Simulation summary

We ran v2-sregTM on a neutral Si monovacancy (V_Si) (site 1 of 4) in Sn4Si4C5Ge3 (P1) (simulation box of 32 atoms) and found that its density of states within about 0.4 eV of the Fermi level is 0.153 states/eV per atom.